Calculations on a neutral F interstitial in Cs2MnSe2 (Ibam) (30-atom cell) with r2SCAN+rVV10 (remark: not the ground state) yield a M$_{tot}$ per cell of 29 μB and a max. atomic spin moment m$_s$ of 4.448 μB. Calculations on Mn$_{Ge}$ in α-germanium monoselenide (substitution level 1/16) with rVV10 yield a M$_{tot}$ per cell of 5 μB and a max. atomic spin moment m$_s$ of 4.219 μB. With PBEsol, we obtain for Ge_Ru in Ba2LaRuO6 (R-3) (1 out of 4) (remark: not the ground state) a M$_{tot}$ per cell of 8 μB and a max. atomic spin moment m$_s$ of 1.454 μB. Calculations on Ga$_{Mg}$ in Mg$_2$AgInS$_4$ (magnesium silver indium sulfide) (I$\bar{4}$2m, No. 121) (substitution level 1/10) with r2SCAN+rVV10 (remark: doubtful: the moment doesn't fit the electron count, so bands are partly filled on this k-mesh) yield a M$_{tot}$ per cell of 0.750 μB and a max. atomic spin moment m$_s$ of 0.163 μB. With r2SCAN+rVV10, we obtain for Co$_{Mg}$ in MgVO$_3$ (magnesium vanadium oxide) (Cmcm, No. 63) (substitution level 1/6) a M$_{tot}$ per cell of 9 μB and a max. atomic spin moment m$_s$ of 2.536 μB. Calculations on Sc$_{V}$ in Ta$_2$VO$_6$ (tantalum vanadium oxide) (P4$_2$/mnm, No. 136) (substitution level 1/4) with r2SCAN+D3(BJ)-ATM (remark: not the ground state; doubtful: the moment doesn't fit the electron count, so bands are partly filled on this k-mesh) yield a M$_{tot}$ per cell of 8.812 μB and a max. atomic spin moment m$_s$ of 2.226 μB. Calculations on Si substituting for S (site 1 of 3) in 6H-ZnS (P63mc) (1 in 24) with r2SCAN+D3(BJ) (remark: doubtful: the moment doesn't fit the electron count, so bands are partly filled on this k-mesh) yield a M$_{tot}$ per cell of 0.875 μB and a max. atomic spin moment m$_s$ of 0.227 μB. Calculations on Ga$_{Si}$ in Lu$_2$GeSiO$_7$ (Cm, No. 8) (substitution level 1/4) with r2SCAN+rVV10 yield a M$_{tot}$ per cell of 1 μB and a max. atomic spin moment m$_s$ of 0.615 μB. Calculations on Mn$_{Cu}$ (q = 0) in SrCuMnSe$_3$ (strontium copper manganese selenide) (P2$_1$/m, No. 11) (simulation box of 24 atoms) with HSEsol yield a M$_{tot}$ per cell of 22 μB and a max. atomic spin moment m$_s$ of 4.420 μB. With r²SCAN, we obtain for Cd substituting for Cu in Cu2CrGaO4 (C2/m) (1 in 8) a M$_{tot}$ per cell of 0.969 μB and a max. atomic spin moment m$_s$ of 2.561 μB. With rVV10, we obtain for Ge$_{P}$ in diphosphorus pentasulfide (C2/c, No. 15) (substitution level 1/8) (remark: doubtful) a M$_{tot}$ per cell of 0.365 μB and a max. atomic spin moment m$_s$ of 0.136 μB. Calculations on Ta$_{Se}$ (site 2 of 2) in ε-indium monoselenide (substitution level 1/16) with rVV10 (remark: doubtful: the moment doesn't fit the electron count, so bands are partly filled on this k-mesh) yield a M$_{tot}$ per cell of 0.778 μB and a max. atomic spin moment m$_s$ of 0.120 μB. Calculations on V$_{H}$ (q = 0) in dittmarite-type KH$_2$CoPO$_5$ (simulation box of 40 atoms) with r²SCAN yield a M$_{tot}$ per cell of 13 μB and a max. atomic spin moment m$_s$ of 2.895 μB. Calculations on Sr substituting for La (6-fold site) in La3NbO7 (Pnma) (1 in 12) with HSE06 (remark: doubtful) yield a M$_{tot}$ per cell of 1 μB. With vdW-DF2, we obtain for Li$_{i}$ (q = 0) in Li$_2$BaMnV$_2$O$_8$ (P$\bar{3}$, No. 147) (simulation box of 42 atoms) a M$_{tot}$ per cell of 15.98 μB and a max. atomic spin moment m$_s$ of 4.409 μB. With PBEsol, we obtain for In$_{As}$ (q = 0) (site 2 of 3) in InAl$_4$As$_3$Sb$_2$ (Cm, No. 8) (simulation box of 30 atoms) (remark: doubtful) a M$_{tot}$ per cell of 0.495 μB and a max. atomic spin moment m$_s$ of 0.054 μB. Calculations on N$_{O}$ (site 1 of 3) in B-vanadium(V) oxide (C2/c, No. 15) (doped with 10% nitrogen) with rMGGAC yield a M$_{tot}$ per cell of 1 μB and a max. atomic spin moment m$_s$ of 0.666 μB. Calculations on Mg$_{Lu}$ in lutetium orthophosphate (I4$_1$/a, No. 88) (substitution level 1/4) with MS1 yield a M$_{tot}$ per cell of 1 μB and a max. atomic spin moment m$_s$ of 0.099 μB. Calculations on a neutral Sc vacancy (site 2 of 2) in Y2Sc4InN7 (R-3m) (42-atom cell) with r2SCAN+D3(BJ) (remark: doubtful: the moment doesn't fit the electron count, so bands are partly filled on this k-mesh) yield a M$_{tot}$ per cell of 1.694 μB and a max. atomic spin moment m$_s$ of 0.251 μB. With PBEsol, we obtain for Te substituting for Cu in delafossite CuGaO2 (R-3m) (14.3% Te) (remark: doubtful) a M$_{tot}$ per cell of 0.256 μB and a max. atomic spin moment m$_s$ of 0.044 μB. Calculations on Re$_{Ga}$ in spinel zinc gallate (Fd$\bar{3}$m, No. 227) (doped with 6.25% rhenium) with r²SCAN yield a M$_{tot}$ per cell of 2.074 μB. Calculations on Cl substituting for Se (site 4 of 4) in Se2F (P1) (4.17% Cl) with r2SCAN+D3(BJ) yield a M$_{tot}$ per cell of 1 μB and a max. atomic spin moment m$_s$ of 0.236 μB. With optB88-vdW, we obtain for Al$_{Zn}$ in Cs$_2$ZnPo$_2$ (C2/c, No. 15) (substitution level 1/6) (remark: doubtful: the moment doesn't fit the electron count, so bands are partly filled on this k-mesh) a M$_{tot}$ per cell of 0.777 μB and a max. atomic spin moment m$_s$ of 0.192 μB. Calculations on Pb$_{Al}$ in BeGaAlSe$_4$ (beryllium gallium aluminum selenide) (I$\bar{4}$, No. 82) (substitution level 1/8) with PBEsol (remark: doubtful: the moment doesn't fit the electron count, so bands are partly filled on this k-mesh) yield a M$_{tot}$ per cell of 0.750 μB and a max. atomic spin moment m$_s$ of 0.083 μB. With TM, we obtain for Nb$_{Cu}$ in chalcopyrite copper aluminium diselenide (substitution level 1/10) a M$_{tot}$ per cell of 3.927 μB and a max. atomic spin moment m$_s$ of 2.094 μB. With MS0, we obtain for V$_{Mo}$ (q = 0) (next to 5 S and 1 Te) in a sheet of Mo$_3$S$_5$Te (simulation box of 27 atoms) (remark: doubtful) a M$_{tot}$ per cell of 2 μB. Calculations on Sb substituting for W in wolframite-type MgWO4 (P2/c) (1 in 4) with PBEsol yield a M$_{tot}$ per cell of 1 μB and a max. atomic spin moment m$_s$ of 0.227 μB. Calculations on Ti substituting for Nb (site 3 of 3) in NbSe2 (P-6m2) (1 in 12) with rVV10 (remark: doubtful: the cells may be in different spin or electronic states, so their differences needn't come from the stated change) yield a M$_{tot}$ per cell of 5.413 μB. Calculations on Ir$_{Hg}$ in zinc-blende mercuric sulfide (substitution level 1/16) with LDA (remark: doubtful) yield a M$_{tot}$ per cell of 1.06 μB and a max. atomic spin moment m$_s$ of 0.455 μB. With DD-r2SCANH, we obtain for Ta$_{Cu}$ in 3R-cuprous aluminate (doped with 6.25% tantalum) a M$_{tot}$ per cell of 2 μB and a max. atomic spin moment m$_s$ of 1.115 μB. With r²SCAN, we obtain for a substitutional vanadium impurity at the U site in Cs2US4 (I4/mmm) (1 out of 5) a M$_{tot}$ per cell of 1 μB and a max. atomic spin moment m$_s$ of 0.221 μB. With LDA, we obtain for a neutral Sn vacancy in a sheet of MnSnS4 (36-atom cell) (remark: doubtful: the moment doesn't fit the electron count, so bands are partly filled on this k-mesh) a M$_{tot}$ per cell of 17.47 μB and a max. atomic spin moment m$_s$ of 3.115 μB.